Computed values

Within SevenNet-l3i5 (machine-learned potential), Mg2CdZn5O8 [Pm] is found to have a transverse speed of sound in a polycrystal of 2.704 km/s and an elastic Debye temperature of 386.9 K.
Within hybrid DFT (HSE06), MnPd$_4$Cu$_4$ intermetallic [I4/mmm] is found to have a density of states within about 0.4 eV of the Fermi level of 0.241 states/eV per atom, a spin polarisation near the Fermi level of -7.21 % and a largest spin moment on one atom of 4.279 μB.
A (010)-oriented surface of W$_2$CoNi intermetallic [C2/m] (6.9 Å film) was studied in DFT (PBEsol) (remark: doubtful), where its net magnetic moment equals 0.07 μB/atom.
A substitutional Sc impurity (Sc$_\text{Ta}$) in bcc tantalum (1 in 32) was studied in DFT (r2SCAN), where its lattice constant a equals 3.311 Å, its mean distance from the doped site to its 8 nearest neighbours equals 2.923 Å and its change in volume per atom equals 0.524 %.
Sc-site Sb (Sb$_\text{Sc}$) in scheelite-type scandium vanadate (1 in 4) was studied in DFT-LDA (remark: doubtful: it includes the strain energy of another functional's geometry), where its substitution energy equals 7.18 eV.
Br-site Te (Te$_\text{Br}$) (next to 2 Ge and 1 Mn) in Mn$_2$GeBr$_6$ [C2/m] (1 in 24) was studied in DFT-LDA, where its net spin moment of the cell equals 39 μB and its largest spin moment on one atom equals 4.336 μB.
Within DFT (r2SCAN), Ru-site Re (Re$_\text{Ru}$) in lithium lanthanum ruthenium oxide LiLa$_2$RuO$_6$ [C2/m] (1 in 4) (remark: not the ground state) is found to have a lattice constant a of 9.608 Å, a lattice constant b of 5.516 Å, a lattice constant c of 5.627 Å, a mean distance from the doped site to its 6 nearest neighbours of 1.909 Å and a change in volume per atom of 0.144 %.
An isolated sheet of manganese disulfide (MnS$_2$) [R-3m] (1 layer) was studied in rev-vdW-DF2, where its work function equals 5.90 eV.
La$_2$IrAg intermetallic [R-3m] was studied in hybrid DFT (HSE06) (remark: doubtful: it includes the strain energy of another functional's geometry), where its formation energy equals -0.55 eV/atom.
Within hybrid DFT (HSE06), a neutral vacancy on the Sn sublattice (V$_\text{Sn}$) in a sheet of SnPtS$_2$Se$_2$ (36-atom cell, from the pure elements) is found to have a formation energy of 3.66 eV.
Ga substituting for Ge in Ag2ZnGeTe4 [I-4] (1 in 4) was studied in hybrid DFT (HSE06) (remark: doubtful), where its theoretical widest gap near the Fermi level equals 0.881 eV.
Ga-site Al (Al$_\text{Ga}$) in Sc$_3$Rh$_4$Ga intermetallic [R-3m] (1 in 4) was studied in DFT (PBEsol), where its density of states within about 0.4 eV of the Fermi level equals 0.329 states/eV per atom.
Cs2Rb2OBr2 [I4/mmm] was studied in DFT (r2SCAN), where its lattice constant a equals 5.515 Å and its lattice constant c equals 17.98 Å.
Within hybrid DFT (HSE06), Ta-site vanadium in nickel tantalate (NiTa$_2$O$_6$) [P4$_2$/mnm] (1 in 8) (remark: doubtful: it includes the strain energy of another functional's geometry) is found to have a substitution energy of 2.69 eV.
the silver tin antimonide AgSn$_5$Sb$_4$ [I4/mmm] was studied in DFT (PBEsol), where its volume equals 27.2 Å³/atom.
Within DFT (r2SCAN), Ru-site Mn (Mn$_\text{Ru}$) in RuAl$_2$ intermetallic [Fddd] (6.25% Mn) (remark: doubtful: a missing or small moment may come from starting with too little spin, or none) is found to have a lattice constant a of 4.692 Å, a lattice constant b of 7.966 Å, a lattice constant c of 8.796 Å, a mean distance from the doped site to its 10 nearest neighbours of 2.602 Å and a change in volume per atom of -0.330 %.
A neutral Ge-on-Pt antisite defect (Ge$_\text{Pt}$) in a sheet of Ge$_2$PtS$_2$Te$_2$ (35-atom cell, from the pure elements) was studied in MACE-MPA-0 (machine-learned potential) (remark: doubtful: it relaxed to a cell whose proportions differ from the given one's by over 8%), where its formation energy equals 1.21 eV.
Within MACE-MPA-0 (machine-learned potential), a (101)-oriented surface of niobium nickel arsenide Nb$_4$NiAs [P4/mcc] (5.8 Å film) is found to have a surface energy of 1.91 J/m2.
ZrTi3Co2Ni2Ge4 [Pm] was studied in PET-OMat-S (machine-learned potential), where its volume equals 14.4 Å³/atom.
A (11-20)-oriented surface of silver gallium telluride (AgGaTe$_2$) [R3m] (4.4 Å film) was studied in DFT (PBEsol), where its electron affinity equals 3.78 eV.
A (110)-oriented surface of RhPdZnAl intermetallic [P4mm] (10.7 Å film) was studied in HSE12s (remark: doubtful: it includes the strain energy of another functional's geometry), where its surface energy equals 1.64 J/m2.
Within DFT (PBEsol), the (010) surface of Ti2HgBr4 [C2/m] (3.4 Å film) is found to have an ionization energy of 3.80 eV.
Within hybrid DFT (HSE06), a (001)-oriented surface of lutetium vanadium oxide LuVO$_3$ [Pnma] (7.7 Å film) is found to have a largest spin moment on one atom of 1.652 μB.
A (110)-oriented surface of Sr$_4$Mg$_3$Al intermetallic [P4/mmm] (14.3 Å film) was studied in vdW-DF3-opt2, where its work function equals 3.02 eV.